DFT results

With r2SCAN, we obtain for O interstitial in amorphous In-Ga-O (In:Ga = 1:1) (at a site where it rests at charge 0 as a peroxide ion, with O bonded to Ga at 1.96 Å, Ga at 2.01 Å, and O bonded to Ga at 1.89 Å, Fermi level at the conduction band minimum, against ½O2) (remark: a learned potential made the glass; not checked against measurements, and a related check on crystals missed; a single hole may be bound too weakly; one site in one model) an E_f (q = -1) of 0.20 eV.

With RPBE, we obtain for the hcp Ru(10-10) / 6.9 N atoms per nm² / hcp Ru(10-10) junction (listed from the bottom up, close-packed rows parallel) (remark: the same calculation in r2SCAN missed its lab check; an idealized interface) a work of separation at the weakest cut of 2.87 J/m^2.

Calculations on an In atom (neighbours O at 2.06, 2.09, 2.09, 2.11 and 2.17 Å; nearest metal Ga at 2.99 Å; 3.77 Å from the defect) at interstitial H (charge 0; as H on metal; nearest metals Zn at 1.7 Å, Zn at 1.8 Å, In at 2.9 Å, In at 3.3 Å and In at 3.5 Å) in amorphous indium gallium zinc oxide with an atomic ratio of In:Ga:Zn = 2:1:2 with HSE06 on r2SCAN geometries (remark: a learned potential made the glass; the structure isn't a minimum in HSE06; this method's Ga and In couplings were 30 to 70% too small in two measured radicals; the isotropic part lacks core polarization; this form is never the stable one in HSE06) yield an isotropic hyperfine parameter a for In-115 of -77.7 MHz, a smallest-magnitude principal value of the ¹¹⁵In hyperfine tensor of -74.0 MHz, an intermediate-magnitude principal value of the ¹¹⁵In hyperfine tensor of -78.6 MHz and a principal ¹¹⁵In hyperfine coupling constant of greatest magnitude of -80.6 MHz.

Calculations on SiH3(ads) on Rh(211) with rev-vdW-DF2 (remark: a bond is so stretched that an adsorbate may be little more than its pieces; some starts fell apart, so it may be short-lived) yield a total net Bader charge summed over the adsorbate atoms of 0.66 e, a ΔΦ upon adsorption (1 adsorbate per 1.07 nm²) of -0.09 eV and a maximum harmonic vibrational wavenumber of the adsorbate of 2146 1/cm.

With rev-vdW-DF2, we obtain for PH3 on the clean Ti-terminated TiN(111) surface (molecularly adsorbed at 1.08 per nm²) (remark: the same calculation in r2SCAN+rVV10 missed its lab check; at best metastable, as a reacted form is lower in r2SCAN+rVV10) an adsorption energy (negative if bound) of -1.45 eV.

With PBEsol, we obtain for Ce-doped wurtzite Zn0.67Mg0.33O with Ce on 2.08% of cation sites and charge-compensating vacancies on 2.08% of cation sites (fully relaxed, single Zn30Mg16CeO48 SQS) (remark: not checked against measurements) a thickness-mode electromechanical coupling coefficient kt² of 11.9 %.

Calculations on the gas-phase reaction Ir(dmp)3 → Ir(dmp)2 + dmp (dmp: 3-dimethylaminopropyl) with ωB97M-V//PBE0-D3(BJ) (remark: not checked against measurements) yield a DH_298 (bond dissociation enthalpy) of 290.9 kJ/mol, a reaction free energy at 298 K and 1 bar of 214 kJ/mol, a reaction free energy at 500 K and 1 bar of 163 kJ/mol and a reaction free energy at 700 K and 1 bar of 112 kJ/mol.

With PBEsol ΔSCF on r2SCAN+rVV10 geometries, we obtain for an F atom (bonded to 2 W of the surface) of reacted ClF3 (split into Cl (on W) and 3 × F (on W)) on adsorbate-free W(110) (surface concentration Γ = 0.88 nm⁻²) (remark: its lab check passed, but had no case like this; other products may be lower) a F 1s core-level binding energy relative to EF (calibrated against one experimental peak) of 684.59 eV.

With rev-vdW-DF2//r2SCAN+rVV10, we obtain for the reaction 1/2 F2(g) → F(surface) on initially bare CoSi2(111), ending in a Si-Co-Si trilayer, after adsorbing 24.6 F per nm² (1.10 nm² cell) (remark: not checked against measurements; a rebuilt layer, which a real surface needn't reach) a mean ΔE_rxn from zero up to this coverage of -3.83 eV and a mean energy of reaction for raising the coverage from 16.4 per nm² to this value of -3.64 eV.

With PBE0-D3(BJ)/SMD//B3LYP-D4, we obtain for acid hydrolysis of the Ga–As bond in the GaAs cluster model Ga(OH)2(H2O)-AsH2 by aqueous H3O⁺ (1 further explicit water, etchant at 1 mol/L, hydrolysis) (remark: this method missed its lab check; the metal has fewer neighbors than in many solids, so may react far more easily than its film; the metal may hold too few waters; with so few waters the separated reactants lie too high, so the etchant seems too reactive; ωB97M-V's barriers on metals are below measured ones) a maximum Gibbs energy rise from the reactants or any minimum to a later transition state at 25 °C of 61.7 kJ/mol and a log10 of the Eyring rate constant per bond (s⁻¹) at 25 °C and 1 M etchant of 2.0.

With r2SCAN, we obtain for the Σ17(334)[1-10] STGB in fcc Ag (remark: this method missed its lab check; a lower structure may exist; may depend on the cell's size) a grain boundary energy of 0.338 J/m^2 and an excess volume per area, ΔV/A of 0.11 Å.

With r2SCAN-D4//ωB97X-D3(BJ), we obtain for the polar dissociation of an isolated BFI molecule to BF⁺ and I⁻ by electron impact (remark: not checked against measurements) a thermodynamic threshold energy at 0 K of 9.42 eV.

Calculations on a single gas-phase pair of neutral Cr and Ga atoms (lowest state identified, atoms colliding head-on, vs. initial relative kinetic energy) with scalar-relativistic CCSD(T) (remark: not checked against measurements; less sure, as one determinant describes the pair poorly) yield a r_min at 30 eV of 1.265 Å.

Calculations on the reaction Si-CH3 + H2 → Si-H + CH4 of one molecule with one Si-CH3 bond in methyl-terminated OSG (SiCOH) with Me/Si = 1.0 (Si22C22O33H66 cell) (at the bond with the lowest TS energy found) with r2SCAN on r2SCAN+rVV10 geometries (remark: barely checked against measurements; the glass is a bond-switching model; probably about 0.2 eV too low, to judge by coupled cluster on molecules) yield a ΔE‡ relative to the molecule's lowest minimum beside the bond of 2.85 eV.

With r2SCAN on r2SCAN+rVV10 geometries, we obtain for an O atom (in C8H11O2Si; bonded to C and Si; accepting an H bond from O) of the adsorbed product of the step O-H* + SiPh(OMe)3 → O-SiPh(OMe)2* + MeOH on amorphous SiO2 surface at a coverage of 4.1 OH per nm² (surface concentration Γ = 0.69 nm⁻²) (remark: one small patch, and a learned potential made the glass; the surface is metastable, as it has a lower form; the product may have lower forms) a Bader charge on O in the ground state of -1.39 e, a Bader charge of O with the core hole (hole charge included) of -0.79 e and a gain in QTAIM electron population of the adsorbate due to the core hole (exaggerates the charge transfer) of 0.09.

Calculations on a surface O atom (bonded to Al, and to W of the adsorbate; 0.5 Å above the adsorbate-free surface's top heavy atom) beside the adsorbed product of the step O-H* + WF6 → O-WF5* + HF on hydroxylated (0001) surface of α-Al2O3 with a bridging OH density of 15.3 nm⁻² (surface concentration Γ = 0.73 nm⁻²) with PBEsol ΔSCF on r2SCAN+rVV10 geometries (remark: its lab check passed, but had no case like this; the product may have lower forms) yield a binding energy Eb of the oxygen 1s level with respect to the vacuum level of the surface without adsorbates (calibrated to one measured line) of 535.76 eV and an EB(O 1s) − EB(substrate O 1s) of 1.41 eV.

With HSE06 + Boltzmann transport with a constant mean free path, we obtain for L10 TiGa (P4/mmm) (r²SCAN geometry) (remark: the same calculation in r2SCAN missed its lab check) a 1/(e·abs(mean RH)) at 295 K of 13.9 ×10²² cm⁻³ and a ratio of Hall mobility to mean free path (in nm) at 295 K of 0.443 cm²/Vs.

Calculations on the reaction SiH3CH3(g) → SiH2CH3* + H* (dissociative adsorption; SiH2CH3 goes to the Ge atom and H to the Si atom) at the two atoms of one dimer (bare Si and bare Ge) on otherwise H-covered Si(001)-2×1 (2.36 nm² cell) with r2SCAN+rVV10 yield a transition-state interatomic distance of the Si–Ge bond made in the reaction of 2.80 Å, a transition-state interatomic distance of the H–Si bond made in the reaction of 1.57 Å, a R(Si-H) in the transition-state geometry, bond broken of 1.80 Å and a lower limit of the transition-state imaginary frequency of 142 1/cm.

Calculations on C (Fd-3m) (uniaxial deformation normal to the (111) planes, Poisson effect suppressed) with HSE06 on r2SCAN geometries (remark: on a coarse k-mesh that may miss the band edges) yield an Eg at σ_max(r2SCAN) of 1.95 eV.

Calculations on vacancy-mediated fluorine diffusion on the nitrogen sublattice in Ga1 N1 (path: the lowest for long-range travel within one plane, charge +3) with PBEsol (remark: the pair may not be bound; a rival form or path lies close; not checked against measurements) yield a migration volume ΔVm = ∂Em/∂P of 4.2 Å^3, a dE_m/dε for in-plane biaxial strain, (001) plane (ε > 0 in tension) of -85 meV/%, a min. dE_m/dε over orientations (uniaxial stress ∥ [100], tensile ε > 0) of -44 meV/% and an upper limit over orientations of the slope of hopping barrier versus tensile strain, uniaxial loading along [100] of -19 meV/%.

With r2SCAN+rVV10, we obtain for an O atom (bonded to H and C, and to Mo of the surface) of intact adsorbed CF3COOH on adsorbate-free Mo(110) (surface concentration Γ = 0.89 nm⁻²) an interatomic distance between bonded O and H atoms of 0.97 Å, an interatomic distance between bonded O and C atoms of 1.46 Å, an adsorbate–surface O–Mo bond length of 2.24 Å and a vertical offset Δz from the highest non-H atom of the pre-adsorption surface of 2.2 Å.

Calculations on AlCpI2 adsorbed on Al/Sc-terminated Al3Sc(111) with rev-vdW-DF2 yield a longest Al–I bond in the adsorbed species of 2.80 Å.

Calculations on the gas-phase reaction AlH2(vinyl) → AlH2 + vinyl with CCSD(T)//PBE0-D3(BJ) (remark: not checked against measurements) yield a DH_298 (bond dissociation enthalpy) of 380.8 kJ/mol.

With r2SCAN+rVV10, we obtain for tetragonal (P42/nmc) ZrO2 with Mg on 3.12% of the cation sites and compensating vacancies on 1.56% of the O sites (clamped to the polar phase's (111) plane at +3% biaxial strain, in its own lowest orientation, one quasi-random Zr31MgO63 cell) (remark: not checked against measurements; the tetragonal cell is distorted, and is tetragonal only on average) a shortest cell edge in the pseudocubic setting of 5.121 Å, an intermediate pseudocubic lattice parameter of 5.143 Å and a largest of the three pseudocubic cell lengths of 5.254 Å.